r²SCAN gives CoSn2Si2 (#147) a cell volume per atom of 20.5 A^3/atom.